First-principles data

According to r2SCAN+SOC, the Ba-Au-Zn-Ga compound BaAuZnGa2 [#119] has a density of states N(E) averaged over approximately EF ± 0.2 eV of 0.547 states/eV per atom.
At the WC level, Au3Cu [Pm-3m] (+2% biaxial strain in the (110) plane) (remark: doubtful: the k-mesh, or the interpolation on it, may be too coarse) shows a density of states N(E) averaged over approximately EF ± 0.2 eV of 0.332 states/eV per atom and a Fermi velocity averaged over the Fermi surface of 8.352 10⁵ m/s.
At the mBEEF level, Pt6CdAg3 [Pm] shows a density of states N(E) averaged over approximately EF ± 0.2 eV of 0.605 states/eV per atom.
At the r2SCAN+D3(BJ)-ATM level, Y2SiSe [#166] shows a density of states N(E) averaged over approximately EF ± 0.2 eV of 0.178 states/eV per atom and a Fermi velocity averaged over the Fermi surface of 5.074 10⁵ m/s.
According to optB88-vdW, the Mg-La-Sn compound Mg2La3Sn [#65] has a density of states N(E) averaged over approximately EF ± 0.2 eV of 0.938 states/eV per atom.
At the optB86b-vdW level, W2Ru3Ir3 [Amm2] shows a density of states N(E) averaged over approximately EF ± 0.2 eV of 0.535 states/eV per atom.
At the LDA level, the Nb-Pt-Ga compound Nb6PtGa [#200] (keeping the Mo6PtGa lattice) shows a density of states N(E) averaged over approximately EF ± 0.2 eV of 1.331 states/eV per atom.
At the HSE06 level, titanium selenide (Ti3Se) [#63] shows a density of states N(E) averaged over approximately EF ± 0.2 eV of 0.379 states/eV per atom.
According to r2SCAN, the La-Pt-Sn compound LaPtSn [#187] (under biaxial strain of -3.6% in the (11-20) plane) has a density of states N(E) averaged over approximately EF ± 0.2 eV of 0.371 states/eV per atom, a Fermi velocity averaged over the Fermi surface of 5.243 10⁵ m/s and an average of the two in-plane principal stresses (tension taken as positive) of -4.363 GPa.
At the vdW-DF3-opt2 level, SnZrSe3Te [#156] shows a density of states N(E) averaged over approximately EF ± 0.2 eV of 0.147 states/eV per atom.
According to r2SCAN, Ru3PtGeSi3 [P4mm] has a density of states N(E) averaged over approximately EF ± 0.2 eV of 0.369 states/eV per atom.
According to r2SCAN+rVV10, MgLaNi2As2 [P-3m1] has a density of states N(E) averaged over approximately EF ± 0.2 eV of 0.484 states/eV per atom.
According to TPSS, the Mo-W-Ru compound Mo3W2Ru [#123] (keeping the Ta3W2Ru lattice) has a density of states N(E) averaged over approximately EF ± 0.2 eV of 1.018 states/eV per atom.
At the OFR2 level, PtGeSi [#44] shows a density of states N(E) averaged over approximately EF ± 0.2 eV of 0.417 states/eV per atom and a Fermi velocity averaged over the Fermi surface of 8.448 10⁵ m/s.
At the LDA level, AgCu2SbTe4 [#121] shows a density of states N(E) averaged over approximately EF ± 0.2 eV of 0.294 states/eV per atom.
At the LDA level, the Nb-Co compound Nb4Co [#87] (keeping the Nb4Rh lattice) shows a density of states N(E) averaged over approximately EF ± 0.2 eV of 1.010 states/eV per atom.
At the LDA (VWN) level, platinum telluride (PtTe) [#166] (uniaxially strained by -1.2% along [1-100]) shows a density of states N(E) averaged over approximately EF ± 0.2 eV of 0.470 states/eV per atom and a Fermi velocity averaged over the Fermi surface of 7.882 10⁵ m/s.
According to PBEsol, the Li-Pd compound Li5Pd [#189] has a density of states N(E) averaged over approximately EF ± 0.2 eV of 0.343 states/eV per atom.
According to r2SCAN, epsilon-Co3N has a density of states N(E) averaged over approximately EF ± 0.2 eV of 0.936 states/eV per atom, an electron spin polarization in an energy window around EF of -68.98 % and a largest atomic spin magnetic moment of 1.312 μ_B.
According to MS-B86bl, Au2GeSb [#166] has a density of states N(E) averaged over approximately EF ± 0.2 eV of 0.421 states/eV per atom and a Fermi velocity averaged over the Fermi surface of 10.88 10⁵ m/s.
At the SOGGA level, the Ba-Ag compound Ba2Ag [#164] shows a density of states N(E) averaged over approximately EF ± 0.2 eV of 0.989 states/eV per atom and a Fermi velocity averaged over the Fermi surface of 3.722 10⁵ m/s.
According to HSE06, niobium copper nitride (Nb3CuN) [#221] has a density of states N(E) averaged over approximately EF ± 0.2 eV of 0.712 states/eV per atom.
According to LDA, Sr2Ir2AlSi [P4mm] has a density of states N(E) averaged over approximately EF ± 0.2 eV of 0.481 states/eV per atom.
At the r2SCAN level, Au2InSi3 [P-4m2] shows a density of states N(E) averaged over approximately EF ± 0.2 eV of 0.329 states/eV per atom, a Drude ħω_p (rms average over x, y and z) of 5.317 eV, a Drude plasma frequency for light polarized in the basal plane of 5.188 eV, a ħω_p,c of 5.566 eV, a directionally averaged resistivity–mean free path product of 13.79 10⁻¹⁶ Ω m² and a (ρλ)_ab of 13.96 10⁻¹⁶ Ω m².